At the r²SCAN level, an O atom (bonded to 2 Ga and 1 Zn; 2.50 Å from the defect) at interstitial H (charge +1; as a hydroxyl; nearest metals In at 2.5 Å, Zn at 2.6 Å, Zn at 2.8 Å, Ga at 2.9 Å and Zn at 3.2 Å) in low-density amorphous structure of InGaZnO<sub>4</sub> at 5.53 grams per cubic centimetre (remark: not checked against measurements; a learned potential made the glass; without the cell's charged background, about 0.2 eV higher per unit of positive charge; with the core hole its sign may differ) shows an initial-state contribution to the O 1s binding energy shift from the average over O atoms in the defect-free film of 0.21 eV and a defect-induced initial-state shift in the O 1s binding energy of the same atom of 0.08 eV.